DFT results

According to DFT (r2SCAN), the (211) surface plane of CdBa2N2 [I4/mmm] has a surface energy γ of 0.46 J/m².

According to r²SCAN+rVV10, the (110) surface plane of Nb6I13F [Cmc2_1] has a surface energy γ of 0.22 J/m².

According to r²SCAN+rVV10, AlCuSeS [I2_12_12_1] has a magnetic moment per atom of 0.00 μ_B/atom.

At the DFT (r2SCAN) level, the (101) surface plane of B2AsP [I-42d] (remark: may be polar) shows a surface energy γ of 1.99 J/m².